Task: estimate the SCAN+rVV10 result for GaPdSc (space group P6_3/mmc).
Answer: ΔHf -0.98 eV atom⁻¹

Q: What does DFT-LDA give for Al3NiNb2 (space group P6_3/mmc) (remark: doubtful: it includes the strain energy of another functional's geometry)?
A: The ΔHf is -0.52 eV atom⁻¹.

Task: estimate the PET-OMAD-S (machine-learned potential) result for LaAuGa6 (space group P4/mmm).
Answer: ΔHf -0.38 eV atom⁻¹

Q: What does r2SCAN meta-GGA give for Mo2Ba3O9 (space group R-3m)?
A: The ΔHf is -2.83 eV atom⁻¹.

Task: estimate the PET-OMAD-S (machine-learned potential) result for Sn3Mg2Pb3S8 (space group Cm).
Answer: ΔHf -0.72 eV atom⁻¹

Q: What does HSE06+D3(BJ) give for C9H8BrNTe (space group P-1) (remark: doubtful: it includes the strain energy of another functional's geometry)?
A: The ΔHf is 0.10 eV atom⁻¹.

Task: estimate the DFT (PBEsol) result for Cd6SSe4Te (space group P3m1).
Answer: ΔHf -0.43 eV atom⁻¹

Q: What does MACE-MPA-0 (machine-learned potential) give for CuSiO3 (copper metasilicate) (space group R3c)?
A: The ΔHf is -1.71 eV atom⁻¹.

Task: estimate the DFT-LDA result for Pt6CrTa (space group P-6m2) (remark: doubtful: it includes the strain energy of another functional's geometry).
Answer: ΔHf -0.41 eV atom⁻¹

Task: estimate the DFT (PBEsol) result for RhFeSrAs2 (space group C2) (remark: doubtful: it relaxed to a cell whose proportions differ from the given one's by over 8%).
Answer: ΔHf -0.72 eV atom⁻¹

Q: What does PET-MAD-S 1.6 (machine-learned potential) give for CuRu3Y2 (space group R-3m)?
A: The ΔHf is -0.28 eV atom⁻¹.

Task: estimate the vdW-DF-C09 result for Pb2ScNaO6 (space group R3).
Answer: ΔHf -1.81 eV atom⁻¹

Task: estimate the mBEEF result for C2H9N4Se4P (space group Cc) (remark: doubtful: it includes the strain energy of another functional's geometry).
Answer: ΔHf -0.14 eV atom⁻¹

Q: What does SevenNet-l3i5 (machine-learned potential) give for Zr4C2NO (space group R-3m)?
A: The ΔHf is -1.54 eV atom⁻¹.

Q: What does HSE06 hybrid DFT give for ZnGeSb2 (space group R3m) (remark: doubtful: it includes the strain energy of another functional's geometry)?
A: The ΔHf is 0.00 eV atom⁻¹.

Q: What does DFT (PBEsol) give for B-type gadolinia?
A: The ΔHf is -3.56 eV atom⁻¹.
Measurements on Gd2O3 (C2/m) find a formation enthalpy of -3.7718 eV/atom (monoclinic, 298 K).

Q: What does TPSS give for GaCuPdBa (space group R3m) (remark: doubtful: it includes the strain energy of another functional's geometry)?
A: The ΔHf is -0.41 eV atom⁻¹.

Task: estimate the DFT (PBEsol) result for Ta7Ge (space group Pm-3).
Answer: ΔHf -0.12 eV atom⁻¹

Q: What does r2SCAN meta-GGA give for MgCaS2 (space group Pmmn)?
A: The ΔHf is -1.90 eV atom⁻¹.

Q: What does DFT (PBEsol) give for Cu4RbFr3 (space group Pmmm)?
A: The ΔHf is 0.65 eV atom⁻¹.

Q: What does r2SCAN meta-GGA give for Al3Ag (space group P6_3/mmc)?
A: The ΔHf is 0.24 eV atom⁻¹.

Task: estimate the r2SCAN meta-GGA result for Zr2P2Te (space group Immm).
Answer: ΔHf -1.07 eV atom⁻¹

Task: estimate the DFT (PBEsol) result for Li6H2ClF3 (space group Cm).
Answer: ΔHf -1.85 eV atom⁻¹

Task: estimate the r2SCAN+D3(BJ) result for C2H6Hg (space group P21/c).
Answer: ΔHf -0.06 eV atom⁻¹